First-principles data

formula & system & theory & remark & result \\
\hline
a-HfO₂ surface terminated by OH (6.7 nm⁻²), with Ru(PhEt)(Et-chd) anchored through Ru to the O of a surface O-H group whose H has moved to the Et-chd ligand & reaction Ru(PhEt)(Et-chd·H)* + H2 → Ru(Et-chd·H)(H2)* + PhEt (with further changes of bonds), supercell area 1.19 nm², p_gas = 10 Pa & transition-state theory on rev-vdW-DF2//r²SCAN+rVV10 & not checked against measurements; a lower path may exist; one patch of a glass that a learned potential made; other bonds change too; the precursor's own reaction is doubtful; the saddle covers only part of the step; with estimated vibrations & log10 of the net rate per site in s⁻¹ at 150 °C, for this reaction in the absence of competing ones -10.8; log10 of the net rate per site in s⁻¹ at 250 °C, for this reaction in the absence of competing ones -8.2; log10 of the net rate per site in s⁻¹ at 350 °C, for this reaction in the absence of competing ones -6.4; log10 of the net rate per site in s⁻¹ at 450 °C, for this reaction in the absence of competing ones -5.1 \\
bare NiAl(110) & reaction Hf(MeCp)2Me(OMe) → Hf(MeCp)2Me* + OMe* (Hf(MeCp)2Me(OMe) = methoxo(methyl)bis(methylcyclopentadienyl)hafnium), 0.92 nm² cell & RPBE//r²SCAN+rVV10 & not checked against measurements & reaction energy from the separated reactants to the adsorbed products, with the surface annealed 1.70 eV \\
bare TiN(100) & reaction Ru(cymene)(chd) → Ru(chd)* + cymene* (Ru(cymene)(chd) = (1,3-cyclohexadiene)(p-cymene)ruthenium) at a full inhibitor layer of aniline (bound by aniline → C6H6N* + ½ H2; 4.5 per nm²), less one molecule per cell,, 1.78 nm² cell, gas at 10 Pa & transition-state theory on optB88-vdW//r²SCAN+rVV10 & not checked against measurements; from a constrained structure, not a true saddle; its electronic state is in doubt; the inhibitors move aside, over an unknown barrier; with estimated vibrations & log10 of the surface reaction rate constant relative to the adsorbed state, k in s⁻¹, T = 250 °C -39.5 \\
hydrogen-passivated Si₀.₅Ge₀.₅(100)-(2×1) surface with a single H on every dimer atom & bis(cyclopentadienyl)ruthenium adsorbed, 1.22 nm² supercell & rev-vdW-DF2//r²SCAN+rVV10 & not checked against measurements; one random arrangement of the alloy & molecular adsorption energy, E(surface + molecule) − E(surface) − E(molecule) -0.52 eV \\
bare Cu(111) surface & bis(cyclopentadienyl)nickel adsorbed on a full inhibitor layer of aniline (bound by aniline → C6H6N* + ½ H2; 5.4 per nm²), less one molecule per cell,, 1.48 nm² supercell & r²SCAN+rVV10 & not checked against measurements & molecular adsorption energy, E(surface + molecule) − E(surface) − E(molecule) -0.56 eV \\
bare Co(0001) & reaction HfCpCl3 → Hf(C5H5)Cl2* + Cl* (HfCpCl3 = trichloro(cyclopentadienyl)hafnium), 0.84 nm² cell, gas at 10 Pa & transition-state theory on rev-vdW-DF2//r²SCAN+rVV10 & this method missed its lab check on sticking probabilities; the product can fall back, so it assumes a further step that takes 1 s & log10 of the net rate per site in s⁻¹ at 150 °C, for this reaction in the absence of competing ones 2.6; log10 of the net rate per site in s⁻¹ at 250 °C, for this reaction in the absence of competing ones 2.1; log10 of the net rate per site in s⁻¹ at 350 °C, for this reaction in the absence of competing ones 0.8; log10 of the net rate per site in s⁻¹ at 450 °C, for this reaction in the absence of competing ones -1.2 \\
W(110) + (2×1)-O(3-fold hollow) at θ = 1/2 & bis(ethylcyclopentadienyl)ruthenium adsorbed on a full inhibitor layer of butanethiol (bound by BuSH → C4H9S* + ½ H2; 5.3 per nm²), less one molecule per cell,, 1.70 nm² supercell & rev-vdW-DF2//r²SCAN+rVV10 & not checked against measurements; the reference layer relaxed to a lower form & molecular adsorption energy, E(surface + molecule) − E(surface) − E(molecule) -0.65 eV \\
bare Ru(101̄0) surface & HfCl4 adsorbed on a full inhibitor layer of aniline (bound by aniline → C6H6N* + ½ H2; 3.3 per nm²), 0.92 nm² supercell & optB88-vdW//r²SCAN+rVV10 & not checked against measurements; its electronic state is in doubt; r2SCAN+rVV10's magnetism here may be an artefact & molecular adsorption energy, E(surface + molecule) − E(surface) − E(molecule) -0.87 eV \\
clean NiSi(010) (Pnma setting, b the shortest axis) & reaction [C4H9S]* + Hf(NMe2)4 → NMe2* + [C4H9S]Hf(NMe2)3 (Hf(NMe2)4 = tetrakis(dimethylamido)hafnium) at a full inhibitor layer of butanethiol (bound by BuSH → C4H9S* + H*; 4.4 per nm²), less one molecule per cell,, 1.13 nm² supercell & r²SCAN+rVV10 & not checked against measurements; crowded by its periodic images; from a constrained structure, not a true saddle; the reference layer relaxed to a lower form; the slab has a lower form & activation barrier from the adsorbed state 1.80 eV \\
amorphous SiO₂ with 4.1 OH per 100 Å² of surface & reaction O-H* + HfCl4 → O-HfCl3* + HCl at a full inhibitor layer of (tert-butyl)(dimethylamino)dimethylsilane (bound by SiMe2(tBu)(NMe2) + H* → SiC6H15* + C2H7N; 2.1 per nm²), supercell area 1.45 nm², p_gas = 10 Pa & transition-state theory on HSE06-D3(BJ)//r²SCAN+rVV10 & not checked against measurements; one patch of a glass that a learned potential made; the slab has a lower form; with estimated vibrations & log10 of the net rate per site in s⁻¹ at 150 °C, for this reaction in the absence of competing ones -0.4; log10 of the net rate per site in s⁻¹ at 250 °C, for this reaction in the absence of competing ones -0.5; log10 of the net rate per site in s⁻¹ at 350 °C, for this reaction in the absence of competing ones -0.5 \\
bare Rh(111) & reaction Ru(tmm)(CO)3 → C7H5O3Ru* + H* (by C-H scission; Ru(tmm)(CO)3 = tricarbonyl(trimethylenemethane)ruthenium), 0.99 nm² cell & optB88-vdW//r²SCAN+rVV10 & not checked against measurements; its electronic state is in doubt; other bonds change too; r2SCAN+rVV10's magnetism here may be an artefact & reaction energy from the separated reactants to the adsorbed products, with the surface annealed -3.31 eV \\
amorphous Al₂O₃ with 7.2 OH per 100 Å² of surface & reaction O-[C3H9Si]* + InCp → O-In* + [C3H9Si]C5H5 (InCp = (cyclopentadienyl)indium) at a full inhibitor layer of (dimethylamino)trimethylsilane (bound by SiMe3(NMe2) + H* → SiC3H9* + C2H7N; 2.7 per nm²), supercell area 1.11 nm², p_gas = 10 Pa & transition-state theory on ωB97M-V//r²SCAN+rVV10 & not checked against measurements; an unconfirmed saddle; one patch of a glass that a learned potential made; the slab has a lower form; with estimated vibrations & log10 of the net rate per site in s⁻¹ at 150 °C, for this reaction in the absence of competing ones -21.3; log10 of the net rate per site in s⁻¹ at 250 °C, for this reaction in the absence of competing ones -17.1; log10 of the net rate per site in s⁻¹ at 350 °C, for this reaction in the absence of competing ones -14.3 \\
AlN(0001), with NH2 on three in four of the top Al atoms and NH3 on the rest, carrying the product of N-H* + Ru(dmpd)2 → N-Ru(dmpd)* + Hdmpd & reaction Ru(dmpd)* + H2 → RuH* + Hdmpd, 1.00 nm² supercell & HSE06-D3(BJ)//r²SCAN+rVV10 & not checked against measurements; the polar slab has an unscreened field; the precursor's own reaction is doubtful; the reference surface relaxed to a lower form; the saddle may be that of another motion & activation barrier from the adsorbed state 1.35 eV; transition-state energy relative to the separated reactants 1.27 eV \\
disordered RuO₂ layer on Ru(0001), with 3.8 OH per nm² (a model of ruthenium's native oxide) & reaction Ru(EtCp)2 → C14H17Ru* + H* (by C-H scission; Ru(EtCp)2 = bis(ethylcyclopentadienyl)ruthenium), supercell area 1.57 nm², p_gas = 10 Pa & transition-state theory on optB88-vdW//r²SCAN+rVV10 & r2SCAN+rVV10 missed its lab check on sticking probabilities; an approximate top, which may be no true saddle; its electronic state is in doubt; one patch of a glass that a learned potential made & Arrhenius activation energy of the reaction from the adsorbed state at 250 °C 0.65 eV; log10 of the surface reaction rate constant relative to the adsorbed state, k in s⁻¹, T = 250 °C 6.4; log10 of the reverse rate constant in s⁻¹ at 250 °C 1.5; log10 of the one-way (forward) rate per site in s⁻¹ at 250 °C, with no reverse reaction 4.0 \\
β-Si₃N₄(0001) with surface group densities of 6.0 nm⁻² (OH) and 6.0 nm⁻² (NH) & reaction O-H* + Mo(PhEt)2 → O-Mo(PhEt)(PhEt·H)* (Mo(PhEt)2 = bis(ethylbenzene)molybdenum), 1.50 nm² supercell & ωB97M-V//r²SCAN+rVV10 & r2SCAN+rVV10 missed its lab check on barriers; a lower path may exist; the slab has a lower form & activation barrier from the adsorbed state 1.66 eV; transition-state energy relative to the separated reactants 0.63 eV \\
Si(100)-2×1 fully covered by H–Si–Si–OH dimers with the same orientation along the row & reaction Si-H* + Hf(NEtMe)4 → Si-Hf(NEtMe)3* + HNEtMe (Hf(NEtMe)4 = tetrakis(ethylmethylamido)hafnium), supercell area 1.18 nm², p_gas = 10 Pa & transition-state theory on rev-vdW-DF2//r²SCAN+rVV10 & this method missed its lab check on sticking probabilities; crowded by its periodic images; with estimated vibrations & log10 of the surface reaction rate constant relative to the adsorbed state, k in s⁻¹, T = 250 °C 3.7 \\